Calculated properties

Formula, Symmetry, System, Functional, Result
MgTa2O6, P42/mnm, "(001) surface, 4.6 Å film", PBEsol, ionisation energy 7.4 eV
Co-Cu compound Co2Cu3, Immm, -, PET-OMat-S (machine-learned potential), softest optical mode frequency at q = 0 (negative if unstable) 91.92 1/cm
Ir-Ni compound Ir2Ni, -, "slab model of the (0001) surface, film thickness ~13 Å, {111}-oriented with respect to the parent cubic axes, Pd in place of the outermost Ir", RPBE, net spin moment 0.2 μ_B/atom
Cd2SSe, P3m1, -, HSE06@PBE, calculated largest energy gap near the Fermi level 1.692 eV; calculated HOMO-LUMO energy gap ΔE_HL 1.692 eV